Task: estimate the r²SCAN+rVV10 result for a (015)-oriented SnMgSe2 surface [Pnma, no. 62].
Answer: surface energy 0.41 J/m²

Q: What does r²SCAN+rVV10 give for Y4O3(O2)3 [C2/m]?
A: The theoretical least direct gap is 3.09 eV.

Q: What does r²SCAN give for a (010)-oriented RhY8Se7 surface [Cmmm, no. 65]?
A: The surface energy is 0.66 J/m².

Q: What does r²SCAN+rVV10 give for Al3Hf6Ge4Si3Te2 [I-4m2, no. 119]?
A: The net moment is 0.00 μB per atom.

Q: What does r²SCAN give for L10 NiFe [P4/mmm, no. 123]?
A: The theoretical band gap is 0.00 eV.

Q: What does r²SCAN+rVV10 give for (NH4)2Cd(NH3)2(C2O4)Cl2 [P-1, no. 2]?
A: The energy of formation is -0.78 eV per atom.

Q: What does r²SCAN give for MnBa2O4 [Pnma, no. 62]?
A: The density is 5.63 g/cm³, the energy above competing phases is 78 meV/atom and the cohesive energy is 5.27 eV/atom.

Task: estimate the r²SCAN result for a (110)-oriented HfCo2Ge surface [Fm-3m, no. 225].
Answer: work function 4.14 eV

Task: estimate the r²SCAN+rVV10 result for CsNi25Sn5Te10 [P4/mmm].
Answer: energy of formation -0.24 eV per atom

Q: What does r²SCAN give for NiRu2Al3 [P-3m1]?
A: The root-mean-square Fermi velocity is 7.82 10⁵ m/s, the plasma frequency along a is 5.37 eV, the plasma frequency along b is 5.37 eV and the plasma frequency along c is 4.71 eV.

Q: What does HSE give for chalcopyrite-type BeSiP2?
A: The energy of formation is -0.46 eV per atom.

Task: estimate the HSE result for TbCsTeCl2 [P4/mbm, no. 127] (remark: 4f levels left out).
Answer: theoretical least direct gap 2.37 eV

Task: estimate the r²SCAN result for AcS [Fm-3m] (no spin).
Answer: volume 28.4 Å³ per atom

Task: estimate the HSE result for Ti2LiN3 [Cmcm, no. 63].
Answer: energy of formation -1.47 eV per atom

Task: estimate the r²SCAN result for Zr9BaC6O6 [C2/m, no. 12].
Answer: surface energy of the lowest termination of the easiest face 0.62 J/m² and work function of the lowest termination of the easiest face 1.50 eV

Task: estimate the r²SCAN+rVV10 result for SnBi2Tl2O6 [P-3, no. 147].
Answer: shear modulus 23 GPa and Young's modulus 58 GPa